Formula; Space group; Case; Method; Share of the heat-carrying phonons' scattering that is by four-phonon collisions at 300 K by the Boltzmann equation in r2SCAN [%]; Free path beyond which half of the heat is carried at 300 K by the Boltzmann equation in r2SCAN [nm]
NiAs-type VTe; P63/mmc; temperature: 300; DFT (r2SCAN); 8.3; 33.3
Pb2GeTa4O13; P21; temperature: 300; DFT (r2SCAN); 15.5; 3.4